formula & space group & case & functional & remark & result \\
\hline
Sr2CaMgCu4P4 & C2/m & - & LDA & - & density of states within about 0.4 eV of the Fermi level 0.129 states/eV per atom \\
CdZn4S2Te3 (11-20) surface & R3m & film thickness 6.2 Å & HISS+SOC & - & theoretical band gap 2.88 eV \\
LiMgBN2 (1 0 0) surface & I-4m2 & film thickness 11.3 Å & r²SCAN & - & theoretical band gap 2.92 eV \\
iron gallium nitride (Fe7GaN2) & Fm-3m & neutral Fe vacancy (12-fold site), 40-atom cell, chemical potentials of the pure elements & PBEsol & - & formation energy 1.03 eV \\
Ag2Au6Al & Immm & - & PBEsol & doubtful: the cell and its end members may not have kept one structure & energy of mixing from Ag8Al and Au8Al in the I4/mmm structure -36.60 meV/atom \\
CoNi3Cu2 intermetallic & P4mm & (1 1 0) surface plane, film thickness 3.5 Å & r²SCAN & - & magnetic moment 0.73 μB per atom \\
Ta2GaC MAX phase & - & substitutional Y impurity at the Ta site, 1 in every 16 substituted & HSE06 & - & substitution energy 0.47 eV \\
hafnium cobalt germanide (Hf2CoGe2) & P4/mbm & (1 0 0) surface plane, film thickness 6.2 Å & r²SCAN+rVV10 & - & surface energy 2.04 J/m² \\
Ge7SSe3Te3 & Cm & - & PBEsol & - & theoretical widest gap near the Fermi level 0.421 eV; theoretical gap between filled and empty levels 0.421 eV \\
Hg2Zn3S4Se & I-4m2 & - & PBEsol & - & elastic Debye temperature 239.0 K \\
CdZn3S3Se & Pma2 & substitutional Cu impurity at the Cd site, 1 in every 4 substituted & HSE06 & doubtful: it includes the strain energy of another functional's geometry & substitution energy 1.84 eV \\
TaCoNi & I4mm & (100) surface, 7.8 Å film & PBEsol & - & work function 4.27 eV \\